Compound, Space group, Case, Method, Remark, Result
Ag3Te, "Pm-3m, cubic", "(311) face, 7.7 Å thick layer", hybrid DFT (HSE06), -, ionization potential (IP) 5.5 eV
Co2Au10InSn3, "Cm, monoclinic", -, DFT-PBEsol, doubtful: the cell and its end members may not have kept one structure, CoAu5In2–CoAu5Sn2 mixing energy (Pm endmembers as reference) 2.817 meV per atom
NiFe, -, "(110) surface slab, ~10 Å thick ({110} of the parent cubic lattice), outermost Fe replaced by Co", HSE12s, -, calculated bandgap 0.0 eV
CdHg4Se2S3, "C2, monoclinic", -, DFT (r2SCAN), -, density 7.092 g cm⁻³; mean nearest-neighbour (NN) spacing 2.581 Å; unit cell dimension a 13.47 Å; unit-cell parameter b 6.031 Å; c-axis length 9.524 Å; β (conventional cell) 135.0 degrees